Calculated properties

(V_N + H) near the interface of polar-oriented GaN with overlying Si3N4 (Ga-face GaN(0001)/Si3N4, interface no. 1, 3.9 Å on the GaN side) was studied in HSE06 (remark: one site in one model; the passivant doesn't stay bonded at the defect; not checked against measurements), where its H binding energy, EF at the valence band top of GaN, reference interstitial H 4.9 Å into GaN, positive when bound equals -0.91 eV and its hydrogen binding energy (> 0 if bound) relative to the interstitial 4.9 Å within GaN, EF at mid-gap of GaN equals 0.02 eV.